Calculated properties

Crystal	Space group	Case	Functional	Remark	Result
Al2PSb	Fdd2	-	DSH	-	computed band-gap energy 1.86 eV
BiMoO$_4$	Pnc2, No. 30	(010) face, t$_{film}$ = 8.1 Å	DFT-r2SCAN	doubtful: differences from other cells or methods may come from unequal k-meshes, smearings or other settings	maximum site-projected spin moment 1.792 μB
Al$_3$ZnTi$_2$	P6$_3$/mmc, No. 194	neutral Zn-on-Ti antisite ($\mathrm{Zn_{Ti}}$), 36-atom supercell, referenced to the pure elements	DFT-r2SCAN	-	formation energy 1.74 eV
RuAl2	I4/mmm	Mg substituting for Al, 1 in 18	DFT-r2SCAN	-	lattice parameter a 3.124 Å; unit cell dimension c 8.507 Å; avg. dopant–NN distance (14 neighbors) 2.821 Å; atomic volume change ΔΩ/Ω$_0$ 0.938 %